Calculated properties

Formula; Space group; System; Functional; Remark; Result
Fe3GaCd2; P4/mmm, tetragonal; with the lattice vectors of Fe3GaAl2; DFT-PBEsol; doubtful; magnetic moment 0.70 μB/atom
RbLiHgSe2; I-4m2, tetragonal; -; DFT-r2SCAN; -; formation enthalpy -1.03 eV/atom
Li3NpO4; Fmmm, orthorhombic; -; DFT-PBEsol; -; cell volume per atom 10.3 Å³/atom
Ti6PtIn; Pm-3, cubic; P = 6 GPa; DFT-r2SCAN; -; cell volume per atom 16.1 Å³/atom
Pd7Cu; Fm-3m, cubic; -; DFT (LDA); -; calculated electronic band gap 0.00 eV
LiIO3 (lithium iodate); P6_3, hexagonal; -; DFT (LDA); -; electron effective mass 0.58 m₀
ordered In0.5Ga0.5P0.5Sb0.5; R3m, rhombohedral; -; WC; -; calculated electronic band gap 0.00 eV
ScTa5; C2/m, monoclinic; -; DFT-r2SCAN; -; cell volume per atom 18.9 Å³/atom